Simulation summary

Q: What does r2SCAN+rVV10 give for the CsK8Br(10-17) surface (space group No. 160)?
A: The specific surface energy is 0.1 J m⁻².

Q: What does r²SCAN give for the CaNiC(001) surface (space group No. 131)?
A: The specific surface energy is 1.4 J m⁻².